| Formula | System | Theory | Remark | E_vac − E_VBM [eV] |
|---|---|---|---|---|
| MoS2 | two-dimensional structure | HSE06 | - | 6.3 |
| Sn2SSe3 | sheet | HSE06 | doubtful: the cells may differ in a second way, such as a distortion that only some of them made, so their differences needn't come from the stated change | 6.7 |
| Si3C5 | two-dimensional structure, -1.6% biaxial strain in its plane | LDA | doubtful | 5.0 |
| PtSSe | two-dimensional structure, +1% biaxial strain in its plane | PBE | - | 5.9 |
| ZrHf3Se8 | two-dimensional structure, +0.75% biaxial strain in its plane | PBE0@PBE | - | 6.5 |
| Al2PBr | two-dimensional structure | PBE+D3(BJ) | - | 4.7 |
| Zr2Hf2Se3S5 | two-dimensional structure, +3% biaxial strain in its plane | PBE | - | 6.2 |
| CdCl2 | two-dimensional structure | HSE06 | - | 8.9 |
| TiZrHfSe6 | two-dimensional structure | HSE06 | - | 5.9 |
| Bi2MnSe4 | two-dimensional structure | PBE | - | 5.1 |
| TiHfS4 | two-dimensional structure, on the lattice of HfTiSe4 | LDA | - | 6.6 |
| Hf2TiS6 | sheet, +0.5% biaxial strain in its plane | vdW-DF | - | 6.4 |
| Ge2SSe | two-dimensional structure | PBEsol | - | 4.4 |
| ZrSSe | two-dimensional structure | PBEsol | - | 5.8 |
| GaSBr | two-dimensional structure | PBE | - | 6.2 |
| GaSe | sheet, -0.5% uniaxial strain along a shortest lattice vector | r2SCAN | - | 6.1 |
| P | sheet | PBEsol | - | 4.9 |
| ZrS3 | two-dimensional structure | r2SCAN | - | 6.2 |
| GeSe2 | two-dimensional structure, on the lattice of HfSe2 | HSE06 | - | 6.4 |
| Al4TeSe2S | two-dimensional structure | WC | doubtful | 5.5 |
| PbO | two-dimensional structure | LDA | - | 4.7 |
| Sn5MgO6 | two-dimensional structure | PBE | doubtful | 5.0 |
| GaInSe2 | two-dimensional structure, +0.8% uniaxial strain along a shortest lattice vector | LDA | doubtful | 6.0 |
| TiHfS2Se2 | two-dimensional structure, +1.5% uniaxial strain along a shortest lattice vector, other dimensions held | HSE06 | - | 6.1 |
| CdSnSe2 | two-dimensional structure, +3% uniaxial strain along a shortest lattice vector | r²SCAN+D3(BJ) | doubtful | 5.7 |
| MoSeTe | sheet, +1.2% biaxial strain in its plane | PBE | - | 5.1 |
| W3S4Se2 | two-dimensional structure, +3% uniaxial strain along a shortest lattice vector | PBEsol | doubtful | 5.3 |
| Sn2Ge2P2IBr | sheet, +1.5% biaxial strain in its plane | HSE06 | doubtful | 5.6 |
| Sn2CO2 | two-dimensional structure, +6% biaxial strain in its plane | HSE06@PBE | - | 7.7 |
| ZrPtS2Se2 | sheet | MS2 | doubtful | 6.1 |
| BiSbSeTe2 | two-dimensional structure | PBEsol | doubtful | 5.2 |
| CoCl2 | two-dimensional structure, +1.2% biaxial strain in its plane | r2SCAN | - | 7.0 |